Computed values

Calculations on TaMgN2 [P63/mmc, no. 194] (partner: Cu(111), face: (1 0 0)) with a learned potential, on a structure that it relaxed and DFT didn't yield a work of adhesion to Cu(111) from a machine-learning potential (structure relaxed with the potential, not with DFT) of 1.10 J/m2.